Computed values

W2MoCo3 in Pmm2, #25, (1 1 0) facet, 6.4 Å film by LDA → work function φ 5.2 eV
SrLaCu2Sb2 in P-3m1, #164, (11-20) facet, 8.8 Å film by SG4 → work function φ 3.2 eV
MnAlB in C2/m, #12, (0 1 0) facet, 4.4 Å film by r²SCAN+rVV10 → work function φ 4.6 eV
TaRuGe in P-6m2, #187, (11-20) facet, 10.6 Å film by r²SCAN+rVV10 → work function φ 4.6 eV
InSn in P-6m2, #187, (11-20) facet, 14.6 Å film by HSE12 (remark: doubtful: the cells may differ in a second way, such as a distortion that only some of them made, so their differences needn't come from the stated change) → work function φ 4.1 eV
HfPd4Au4 in I4/mmm, (100) surface, 8.6 Å film by r2SCAN → work function φ 4.6 eV
YPd2Sn in Fm-3m, #225, (1 1 0) facet, 4.7 Å film by r²SCAN+SOC → work function φ 3.3 eV
MoRh4 in I4/m, #87, (1 1 0) facet, 12.8 Å film by PBEsol → work function φ 4.6 eV
BaCuBiAs in P4/nmm, (100) surface, 4.4 Å film by HSE06 (remark: doubtful) → work function φ 4.2 eV
Sc3Ni2Ga in P4/mmm, (110) surface, 11.2 Å film by r²SCAN+rVV10 → work function φ 3.7 eV
Ge5Te6 in C2/m, #12, (1 1 0) facet, 17.5 Å film by r2SCAN (remark: doubtful: the cells may differ in a second way, such as a distortion that only some of them made, so their differences needn't come from the stated change) → work function φ 4.9 eV
ZrReS4, neutral rhenium-on-zirconium antisite (ReZr) in a sheet, 36-atom cell by r2SCAN → work function φ 5.7 eV
Au6CuAl2 in Fmmm, #69, (0 1 0) facet, 11.2 Å film by PBEsol → work function φ 4.7 eV
LaZrCu in Cmcm, #63, (0 0 1) facet, 12.3 Å film by SOGGA → work function φ 3.4 eV
NiHfAs2 in P4/nmm, #129, (1 0 0) facet, 5.7 Å film by PBEsol → work function φ 4.5 eV
ZrTi2Te6 in P-31m, #162, 2D slab, 1 layer by SCAN+rVV10 (remark: doubtful) → work function φ 4.9 eV
InAl5 in P4/mmm, #123, (1 1 0) facet, 10.4 Å film by r²SCAN+rVV10 → work function φ 4.3 eV
ordered Ga0.5Al0.5As0.5Sb0.5 in Cm, #8, (0 1 0) facet, 5.3 Å film by PBEsol → work function φ 4.3 eV
Sc5Sb4S in I4/mmm, #139, (1 1 0) facet, 5.7 Å film by r2SCAN → work function φ 4.0 eV
TiNbV in P4/nmm, #129, (1 1 0) facet, 6.7 Å film by PBEsol → work function φ 4.7 eV
WPtNi in I4mm, #107, (1 0 0) facet, 4.1 Å film by vdW-DF-cx → work function φ 4.5 eV
NiSn2 in Pnma, #62, (0 1 0) facet, 6.0 Å film by r2SCAN → work function φ 4.3 eV
Ca2ScO3, slab model of the (001) surface, about 10 Å thick ({110} on the underlying cubic axes), with Sr for the outermost Ca by vdW-DF-cx → work function φ 3.2 eV
TiCo3Al2 in Cmmm, #65, (0 1 0) facet, 6.1 Å film by r2SCAN → work function φ 4.6 eV
Zr3Fe2Au, (101) film, about 9 Å thick (on the ordered crystal's own axes), with Co for the outermost Fe by PBEsol → work function φ 4.0 eV
YMnFeSi2 in I-4m2, #119, (1 0 0) facet, 5.8 Å film by mBEEF (remark: doubtful) → work function φ 4.1 eV
Sc2IrCoGa4 in Amm2, #38, (0 1 0) facet, 6.1 Å film by HSE06 → work function φ 4.3 eV
Ta5Mo in P4/mmm, #123, (1 1 0) facet, 9.2 Å film by HSE06 → work function φ 4.9 eV
TaWN in P4/nmm, #129, (1 0 0) facet, 4.6 Å film by r²SCAN+SOC → work function φ 4.2 eV
MgLa3Y2 in P4/mmm, #123, (1 0 1) facet, 10.6 Å film by r2SCAN → work function φ 3.0 eV
Mn3Pd7 in C2/m, #12, (1 0 0) facet, 20.3 Å film by PBEsol (remark: not the ground state) → work function φ 4.5 eV
Zr3NO in R-3, #148, (0001) facet, 5.2 Å film by r2SCAN → work function φ 4.4 eV